First-principles data

rutile GeO2, sulfur atom occupying an oxygen lattice site by DD-RSH-CAM (remark: a charge may not be stable; the host's gap may be too wide) => charge-state transition level (+2/+1) referenced to the VBM 2.07 eV, charge-state transition level (+2/+1) under the CBM 3.16 eV, charge-state transition level (+1/0) referenced to the VBM 2.26 eV, charge-state transition level (+1/0) under the CBM 2.98 eV
gallium arsenide GaAs, vanadium atom occupying a gallium lattice site by DFT-HSE06 (remark: spin-orbit coupling matters here, and is left out; less sure for a partly filled d or f shell; a charge may not be stable; this method missed its lab check) => charge-state transition level (0/-1) referenced to the VBM 1.25 eV, charge-state transition level (0/-1) under the CBM 0.11 eV
β-Ga2O3 (C2/m, monoclinic), cobalt atom occupying a gallium lattice site, in its lowest form at each charge by DFT-r2SCAN (remark: the spin is unsure; not checked against measurements) => charge-state transition level (+1/0) referenced to the VBM 0.60 eV, pressure derivative of the (+1/0) level position above the valence-band maximum 10 meV/GPa, d[E_C − ε(+1/0)]/dP 35 meV/GPa
wurtzite GaN (P63mc), Tc on Ga's site, in its lowest form at each charge by DFT-HSE06 (remark: not checked against measurements) => charge-state transition level (+1/0) referenced to the VBM 2.36 eV, pressure derivative of the (+1/0) level position above the valence-band maximum 2 meV/GPa, d[E_C − ε(+1/0)]/dP 36 meV/GPa
4H-SiC (P63mc), Mg on C's site, on the 2a site with 4 Si neighbours at a mean 1.89 Å by G₀W₀@r²SCAN + r²SCAN relaxation energies (remark: an unsure finite-size correction; the host's gap may be too narrow; not converged with the cell's size; not checked against measurements) => charge-state transition level (+4/+3) referenced to the VBM 0.81 eV
trigonal YOF, interstitial phosphorus atom by DFT-HSE06 (remark: a lower state may be missing; the host's gap may be too narrow; this method missed its lab check) => charge-state transition level (+3/+1) referenced to the VBM 3.60 eV, charge-state transition level (+3/+1) under the CBM 3.03 eV, charge-state transition level (+1/-1) referenced to the VBM 4.01 eV, charge-state transition level (+1/-1) under the CBM 2.62 eV, charge-state transition level (-1/-3) referenced to the VBM 4.80 eV, charge-state transition level (-1/-3) under the CBM 1.83 eV
ferroelectric LiTaO3 (R3c), W on Li's site by DD-RSH-CAM (remark: spin-orbit coupling matters here, and is left out; less sure for a partly filled d or f shell; an unsure finite-size correction) => charge-state transition level (+5/+4) referenced to the VBM 3.78 eV, charge-state transition level (+5/+4) under the CBM 2.84 eV
Ge_Se defect in a free-standing 1T-PtSe2 monolayer by r²SCAN+rVV10 (remark: an unsure charge correction; such values missed their lab check) => charge-state transition level (-1/-2) referenced to the VBM 2.19 eV, charge-state transition level (-1/-2) under the CBM -0.61 eV, absolute (-1/-2) transition level (vacuum level = 0) -3.76 eV
tetragonal PbTiO3 (P4mm), Mo on Ti's site by DD-RSH-CAM (remark: less sure for a partly filled d or f shell) => charge-state transition level (+2/+1) referenced to the VBM 1.53 eV, charge-state transition level (+2/+1) under the CBM 2.35 eV, charge-state transition level (+1/0) referenced to the VBM 2.48 eV, charge-state transition level (+1/0) under the CBM 1.40 eV
C-type Y2O3, interstitial gold atom by G₀W₀@r²SCAN + r²SCAN relaxation energies (remark: a lower state may be missing; spin-orbit coupling matters here, and is left out; less sure for a partly filled d or f shell; the carriers may be the host's own; the host's gap may be too narrow; the guest may have taken a host atom's site; not converged with the cell's size; not checked against measurements) => charge-state transition level (+1/-1) referenced to the VBM 3.74 eV
interstitial O in amorphous In-Ga-Zn oxide (In:Ga:Zn = 2:1:2), at a site where it rests at charge 0 as a peroxide ion, with O bonded to Zn at 1.99 Å, Zn at 1.99 Å, and O bonded to Zn at 1.96 Å, In at 2.24 Å by DFT-HSE06 (remark: a learned potential made the glass; not checked against measurements, and a related check on crystals missed; one site in one model) => charge-state transition level (0/-2) referenced to the VBM 1.82 eV
Rh_Mo defect in a free-standing 2H-MoSe2 monolayer by DFT-HSE06 (remark: such values missed their lab check) => charge-state transition level (+2/+1) referenced to the VBM -0.21 eV, charge-state transition level (+2/+1) under the CBM 2.19 eV, absolute (+2/+1) transition level (vacuum level = 0) -5.94 eV, charge-state transition level (+1/0) referenced to the VBM 0.65 eV, charge-state transition level (+1/0) under the CBM 1.33 eV, absolute (+1/0) transition level (vacuum level = 0) -5.07 eV
Bi_S defect in a free-standing 1T-HfS2 monolayer by DFT-HSE06 (remark: such values missed their lab check) => charge-state transition level (0/-1) referenced to the VBM 1.72 eV, charge-state transition level (0/-1) under the CBM 0.46 eV, absolute (0/-1) transition level (vacuum level = 0) -5.34 eV
vacancy of Se beside a vacancy of Se across the layer in free-standing monolayer 2H-WSe2 by DFT-HSE06 (remark: such values missed their lab check) => charge-state transition level (0/-1) referenced to the VBM 1.64 eV, charge-state transition level (0/-1) under the CBM 0.44 eV, absolute (0/-1) transition level (vacuum level = 0) -3.84 eV, charge-state transition level (-1/-2) referenced to the VBM 2.48 eV, charge-state transition level (-1/-2) under the CBM -0.41 eV, absolute (-1/-2) transition level (vacuum level = 0) -2.99 eV
Ni_Mo defect in a free-standing 2H-MoS2 monolayer by rev-vdW-DF2 (remark: such values missed their lab check) => charge-state transition level (-1/-2) referenced to the VBM 2.16 eV, charge-state transition level (-1/-2) under the CBM -0.43 eV, absolute (-1/-2) transition level (vacuum level = 0) -4.00 eV
Sn on W's site beside a vacancy of S in free-standing monolayer 2H-WS2 by dielectric-dependent range-separated hybrid r²SCAN (remark: such values missed their lab check) => charge-state transition level (-1/-2) referenced to the VBM 2.58 eV, charge-state transition level (-1/-2) under the CBM 0.34 eV, absolute (-1/-2) transition level (vacuum level = 0) -3.85 eV